Formula, Space group, Theory, Result
cesium rubidium calcium arsenide (CsRbCa2As2), P4mm, r2SCAN+rVV10 shifted to the HSE06 gap, refractive index in the long-wavelength limit 2.38; high-frequency dielectric constant 5.67; refractive index at a wavelength of 589 nm 2.71; Δn (long-wavelength limit) 0.000; Δn at 589 nm 0.011; direct absorption edge (α = 1 μm⁻¹) 2.48 eV
cesium silver copper bromide (Cs2AgCuBr4), Fddd, r2SCAN+rVV10 shifted to the HSE06 gap, refractive index in the long-wavelength limit 1.79; high-frequency dielectric constant 3.22; refractive index at a wavelength of 589 nm 1.83; Δn (long-wavelength limit) 0.024; Δn at 589 nm 0.023; V_d 30
AsMgPSi, Cc, r2SCAN shifted to the HSE06 gap, refractive index in the long-wavelength limit 2.85; high-frequency dielectric constant 8.15; refractive index at a wavelength of 589 nm 3.15; Δn (long-wavelength limit) 0.028; Δn at 589 nm 0.065; direct absorption edge (α = 1 μm⁻¹) 2.69 eV
iron aluminum oxide (Fe3Al5O12), C2/m, r2SCAN+U shifted to the HSE06 gap, refractive index in the long-wavelength limit 1.89; high-frequency dielectric constant 3.57; refractive index at a wavelength of 589 nm 1.94; Δn (long-wavelength limit) 0.021; Δn at 589 nm 0.026; V_d 24
C12H6F2N2O4Zn, Fdd2, r2SCAN+rVV10 shifted to the HSE06 gap, refractive index in the long-wavelength limit 1.71; high-frequency dielectric constant 2.94; refractive index at a wavelength of 589 nm 1.75; Δn (long-wavelength limit) 0.199; Δn at 589 nm 0.214; V_d 29
TiCoRuAl, F-43m, r2SCAN shifted to the HSE06 gap, refractive index in the long-wavelength limit 5.68; high-frequency dielectric constant 32.3; refractive index at a wavelength of 589 nm 5.24; direct absorption edge (α = 1 μm⁻¹) 0.82 eV; calculated offset of the absorption onset above the band gap 0.00 eV; direct absorption edge (α = 10 μm⁻¹) 0.89 eV
strontium bismuth fluoride (SrBiF7), P2_1/m, r2SCAN shifted to the HSE06 gap, refractive index in the long-wavelength limit 1.60; high-frequency dielectric constant 2.57; refractive index at a wavelength of 589 nm 1.63; Δn (long-wavelength limit) 0.027; Δn at 589 nm 0.030; V_d 34
Br7IV3, Cm, r2SCAN+U+rVV10 shifted to the HSE06 gap, refractive index in the long-wavelength limit 2.40; high-frequency dielectric constant 5.76; refractive index at a wavelength of 589 nm 2.14; Δn (long-wavelength limit) 0.511; Δn at 589 nm 0.235; direct absorption edge (α = 1 μm⁻¹) 1.24 eV
cesium sodium silver phosphide (Cs3NaAg2P2), Pm, r2SCAN+rVV10 shifted to the HSE06 gap, refractive index in the long-wavelength limit 2.61; high-frequency dielectric constant 6.81; refractive index at a wavelength of 589 nm 3.34; Δn (long-wavelength limit) 0.392; Δn at 589 nm 0.974; direct absorption edge (α = 1 μm⁻¹) 1.68 eV
K2Cu2HfS4, C2/m, r2SCAN shifted to the HSE06 gap, refractive index in the long-wavelength limit 2.51; high-frequency dielectric constant 6.32; refractive index at a wavelength of 589 nm 2.77; Δn (long-wavelength limit) 0.377; Δn at 589 nm 0.592; direct absorption edge (α = 1 μm⁻¹) 1.86 eV
thallium yttrium bismuth sulfide (Tl4Y3BiS8), R-3m, r2SCAN+rVV10 shifted to the HSE06 gap, refractive index in the long-wavelength limit 2.81; high-frequency dielectric constant 7.87; refractive index at a wavelength of 589 nm 3.15; Δn (long-wavelength limit) 0.067; Δn at 589 nm 0.068; direct absorption edge (α = 1 μm⁻¹) 2.30 eV
C12H8Eu2N4O14, C2/c, r2SCAN+rVV10 shifted to the HSE06 gap, refractive index in the long-wavelength limit 1.71; high-frequency dielectric constant 2.91; refractive index at a wavelength of 589 nm 1.77; Δn (long-wavelength limit) 0.209; Δn at 589 nm 0.243; direct absorption edge (α = 1 μm⁻¹) 2.70 eV
FeO6Sr2Te, P-1, r2SCAN+U shifted to the HSE06 gap, refractive index in the long-wavelength limit 1.97; high-frequency dielectric constant 3.89; refractive index at a wavelength of 589 nm 2.02; Δn (long-wavelength limit) 0.016; Δn at 589 nm 0.016; direct absorption edge (α = 1 μm⁻¹) 3.34 eV
Cl2Li5S4Sb, Amm2, r2SCAN shifted to the HSE06 gap, refractive index in the long-wavelength limit 2.04; high-frequency dielectric constant 4.15; refractive index at a wavelength of 589 nm 2.12; Δn (long-wavelength limit) 0.043; Δn at 589 nm 0.057; V_d 16
cesium titanium bromide (CsTiBr3), C2/m, r2SCAN+U+rVV10 shifted to the HSE06 gap, refractive index in the long-wavelength limit 1.87; high-frequency dielectric constant 3.50; refractive index at a wavelength of 589 nm 1.94; Δn (long-wavelength limit) 0.091; Δn at 589 nm 0.179; direct absorption edge (α = 1 μm⁻¹) 2.71 eV
rubidium scandium selenide (RbSc5Se8), C2/m, r2SCAN+rVV10 shifted to the HSE06 gap, refractive index in the long-wavelength limit 2.65; high-frequency dielectric constant 7.04; refractive index at a wavelength of 589 nm 3.01; Δn (long-wavelength limit) 0.125; Δn at 589 nm 0.219; direct absorption edge (α = 1 μm⁻¹) 2.31 eV
Cs3O3SeV, P2_1/m, r2SCAN+rVV10 shifted to the HSE06 gap, refractive index in the long-wavelength limit 1.90; high-frequency dielectric constant 3.62; refractive index at a wavelength of 589 nm 1.96; Δn (long-wavelength limit) 0.073; Δn at 589 nm 0.110; V_d 20
rubidium silver zinc telluride (RbAgZnTe2), Cmme, r2SCAN+rVV10 shifted to the HSE06 gap, refractive index in the long-wavelength limit 2.46; high-frequency dielectric constant 6.07; refractive index at a wavelength of 589 nm 2.69; Δn (long-wavelength limit) 0.110; Δn at 589 nm 0.166; direct absorption edge (α = 1 μm⁻¹) 2.66 eV
rubidium sodium tantalum selenide (RbNa2TaSe4), I-42m, r2SCAN+rVV10 shifted to the HSE06 gap, refractive index in the long-wavelength limit 2.14; high-frequency dielectric constant 4.60; refractive index at a wavelength of 589 nm 2.30; Δn (long-wavelength limit) 0.029; Δn at 589 nm 0.028; V_d 8.1
lanthanum manganese nitride (La2MnN3), Immm, r2SCAN shifted to the HSE06 gap, refractive index in the long-wavelength limit 3.41; high-frequency dielectric constant 11.6; refractive index at a wavelength of 589 nm 2.93; Δn (long-wavelength limit) 0.953; Δn at 589 nm 0.611; direct absorption edge (α = 1 μm⁻¹) 0.96 eV
lithium platinum oxide (Li4Pt3O8), R-3m, r2SCAN shifted to the HSE06 gap, refractive index in the long-wavelength limit 2.21; high-frequency dielectric constant 4.89; refractive index at a wavelength of 589 nm 2.29; Δn (long-wavelength limit) 0.216; Δn at 589 nm 0.237; V_d 21
K5NpO8, I-4, r2SCAN shifted to the HSE06 gap + spin-orbit coupling, refractive index in the long-wavelength limit 1.87; high-frequency dielectric constant 3.48; refractive index at a wavelength of 589 nm 2.01; Δn (long-wavelength limit) 0.082; Δn at 589 nm 0.319; direct absorption edge (α = 1 μm⁻¹) 2.54 eV
sodium strontium phosphide (Na4Sr3P4), Immm, r2SCAN shifted to the HSE06 gap, refractive index in the long-wavelength limit 2.65; high-frequency dielectric constant 7.04; refractive index at a wavelength of 589 nm 2.94; Δn (long-wavelength limit) 0.182; Δn at 589 nm 0.198; direct absorption edge (α = 1 μm⁻¹) 1.10 eV
Ca2BiSbO6, R3, r2SCAN shifted to the HSE06 gap + spin-orbit coupling, refractive index in the long-wavelength limit 2.10; high-frequency dielectric constant 4.42; refractive index at a wavelength of 589 nm 2.19; Δn (long-wavelength limit) 0.030; Δn at 589 nm 0.025; V_d 16
Ga2Mg2S2Se3, P-3m1, r2SCAN+rVV10 shifted to the HSE06 gap, refractive index in the long-wavelength limit 2.44; high-frequency dielectric constant 5.98; refractive index at a wavelength of 589 nm 2.60; Δn (long-wavelength limit) 0.053; Δn at 589 nm 0.080; direct absorption edge (α = 1 μm⁻¹) 2.62 eV
TlSe-type KInS2, I4/mcm, r2SCAN shifted to the HSE06 gap, refractive index in the long-wavelength limit 2.17; high-frequency dielectric constant 4.71; refractive index at a wavelength of 589 nm 2.27; Δn (long-wavelength limit) 0.182; Δn at 589 nm 0.203; V_d 15
potassium sodium gallium bromide (K2Na3GaBr6), C2/m, r2SCAN+rVV10 shifted to the HSE06 gap, refractive index in the long-wavelength limit 1.79; high-frequency dielectric constant 3.19; refractive index at a wavelength of 589 nm 1.83; Δn (long-wavelength limit) 0.022; Δn at 589 nm 0.024; V_d 23
potassium lithium thorium selenide (K2Li2ThSe4), C2/m, r2SCAN+rVV10 shifted to the HSE06 gap, refractive index in the long-wavelength limit 2.21; high-frequency dielectric constant 4.87; refractive index at a wavelength of 589 nm 2.34; Δn (long-wavelength limit) 0.086; Δn at 589 nm 0.107; V_d 12
CCdFKO3, P-6c2, r2SCAN shifted to the HSE06 gap, refractive index in the long-wavelength limit 1.58; high-frequency dielectric constant 2.51; refractive index at a wavelength of 589 nm 1.60; Δn (long-wavelength limit) 0.113; Δn at 589 nm 0.119; V_d 58
NaAgZn2F6, C2/c, r2SCAN shifted to the HSE06 gap, refractive index in the long-wavelength limit 1.51; high-frequency dielectric constant 2.27; refractive index at a wavelength of 589 nm 1.52; Δn (long-wavelength limit) 0.015; Δn at 589 nm 0.015; V_d 62
Sr2EuSbO6, P21/c, r2SCAN shifted to the HSE06 gap, refractive index in the long-wavelength limit 1.83; high-frequency dielectric constant 3.35; refractive index at a wavelength of 589 nm 1.86; Δn (long-wavelength limit) 0.013; Δn at 589 nm 0.016; V_d 38
cesium copper titanium selenide (CsCu3TiSe4), P2_1/m, r2SCAN+rVV10 shifted to the HSE06 gap, refractive index in the long-wavelength limit 2.60; high-frequency dielectric constant 6.75; refractive index at a wavelength of 589 nm 2.94; Δn (long-wavelength limit) 0.273; Δn at 589 nm 0.444; direct absorption edge (α = 1 μm⁻¹) 2.51 eV